First-principles data

r²SCAN+D3(BJ)-ATM predicts that Ag2Cu2In (R-3m) has a density of states within about 0.2 eV of the Fermi energy of 0.273 states/eV per atom. MGGAC gives the (100) facet of Ca2MoO5 (C2) (12.9 Å thick film) a calculated smallest direct gap of 3.182 eV. r²SCAN predicts that CuInS2 (R3m) has a cell length a of 3.919 angstrom and a c-axis lattice parameter of 19.17 angstrom. HISS+SOC gives the (110) surface of InGaNAs (Pmc21) (6.6 Å film) a calculated smallest direct gap of 2.133 eV. HSE gives the (001) facet of BiF3 (Cmcm) (10.9 Å thick film) a surface energy γ of 0.27 J/m². MS-B86bl predicts that Mg substituting for Y in rock-salt YN (Fm-3m) (1 in 16) (remark: doubtful: it includes the strain energy of another functional's geometry) has a substitutional energy of 3.56 eV. r²SCAN+SOC predicts that substitutional Ge on the Al site in LaAg6Al2 (P4/mmm) (site fraction 1/8) has a density of states within about 0.4 eV of the Fermi energy of 0.388 states/eV per atom. GGA-PBEsol predicts that the (010) facet of CaAg3Ga3 (P21/m) (6.5 Å thick film) has a density of states within about 0.2 eV of the Fermi energy of 0.389 states/eV per atom.